Simulation summary

## orthorhombic BiTi4Zn (Cmmm)
r2SCAN results
formation energy: -0.14 eV per atom

## monoclinic Po3ThTl2 (C2/m)
r2SCAN+rVV10 results
formation energy: -0.70 eV per atom

## CrPd12Te3 (P4/mmm)
r2SCAN results
formation energy: -0.16 eV per atom

## monoclinic C13H9Cu2N3O4 (Pc)
r2SCAN+rVV10 results
formation energy: -0.22 eV per atom

## tetragonal HfNi4Zn8 (I4/mmm)
r2SCAN results
formation energy: -0.24 eV per atom

## rhombohedral Ru4SnZr3 (R-3m)
r2SCAN results
formation energy: -0.69 eV per atom

## rhombohedral Br6MnNa2Sr (R3)
r2SCAN+U+rVV10 results
formation energy: -1.78 eV per atom

## HfZr14Ti (Amm2)
r2SCAN results
formation energy: 0.07 eV per atom

## orthorhombic AsCo3 (Cmcm)
r2SCAN results
formation energy: 0.03 eV per atom

## orthorhombic Al3La3Zn8 (Immm)
r2SCAN results
formation energy: -0.39 eV per atom

## cubic GeLa4Pd12 (Im-3m)
r2SCAN results
formation energy: -0.86 eV per atom

## Y6In5Al (Cmmm)
r2SCAN results
formation energy: -0.57 eV per atom

## monoclinic IrMnTe4 (P2/m)
r2SCAN+rVV10 results
formation energy: -0.34 eV per atom

## orthorhombic CFN2Y (Cmcm)
r2SCAN results
formation energy: -1.86 eV per atom

## trigonal ordered CsLaTe1.5S0.5 (P3m1)
r2SCAN+rVV10 results
formation energy: -1.85 eV per atom

## orthorhombic LiPaS5Sr2 (Cmc2_1)
r2SCAN+rVV10 results
formation energy: -2.05 eV per atom

## orthorhombic CsCuNa2O2 (Pnnm)
r2SCAN results
formation energy: -1.21 eV per atom

## monoclinic AuLaS2 (P2_1/m)
r2SCAN+rVV10 results
formation energy: -1.50 eV per atom

## orthorhombic CMn2SiZr (Cmcm)
r2SCAN results
formation energy: -0.48 eV per atom

## orthorhombic Al4Mn3Ni (Pmmm)
r2SCAN results
formation energy: -0.37 eV per atom

## Sc2ZrIr3 (Cmmm)
r2SCAN results
formation energy: -1.04 eV per atom

## hexagonal Ge7Pt12Sc2 (P-6)
r2SCAN results
formation energy: -0.61 eV per atom

## rhombohedral In2Rh3Sn2 (R-3m)
r2SCAN results
formation energy: -0.47 eV per atom

## orthorhombic AgNpS4Y (Imma)
r2SCAN+rVV10 results
formation energy: -1.65 eV per atom